Simulation summary

ωB97M-V/C-PCM//B3LYP-D4 predicts that Si–Si bond cleavage by water in the Si cluster model Si(OH)3-SiH2F in the aqueous phase (associative route in pure H₂O, 3 explicit waters in addition to the reactants) (remark: this method missed its lab check) has a Δ‡G at 25 °C (greatest increase from the reactants or any preceding local minimum) of 104.0 kJ mol⁻¹ and a per-bond log10 TST rate (rate in s⁻¹) in water alone at T = 25 °C of -5.4.
PBE0-D3(BJ)/SMD//B3LYP-D4 predicts that the aqueous cleavage of the Si-N bond of Si(NH2)3-NH2 (a cluster model of silicon nitride) by water (2 further explicit waters, in pure water, an alternative to the lowest path found, associative path) (remark: this method missed its lab check; ωB97M-V's Si-N barriers are far below those from measured etch rates) has a Δ‡G at 25 °C (greatest increase from the reactants or any preceding local minimum) of 77.2 kJ mol⁻¹.
LC-ωPBE-D3(BJ)/SMD//B3LYP-D4 gives Si-H bond scission in Si(OH)3-H by HF2⁻ with NH4⁺ in water (1 M pre-complexed etchant, +3 explicit H2O, associative route) (remark: this method missed its lab check) a Δ‡G at 25 °C (greatest increase from the reactants or any preceding local minimum) of 67.7 kJ mol⁻¹ and a log10 of the Eyring rate constant per bond (s⁻¹) at 25 °C and 1 M preassociated etchant of 0.9.
ωB97M-V/C-PCM//B3LYP-D4 predicts that H3PO4-assisted hydrolysis of the Si–O bond in the silicon oxynitride cluster model Si(NH2)2(OH)-OSiH3 in aqueous solution (explicit solvation by 3 further H2O, 1 mol dm⁻³ etchant, by an associative mechanism) (remark: this method missed its lab check; probably overstates the barrier, as another protonated group would leave first) has a Δ‡G at 25 °C (greatest increase from the reactants or any preceding local minimum) of 61.1 kJ mol⁻¹ and a log10 of the Eyring rate constant per bond (s⁻¹) at 25 °C and 1 M etchant of 2.1.